Formula; Space group; Functional; Result
TaTi₃Ge₂; I4mm, #107; HSE06; volume 16.0 Å³ per atom
Mg2Zn3S2Se3; R3m; BEEF-vdW; formation energy -1.01 eV per atom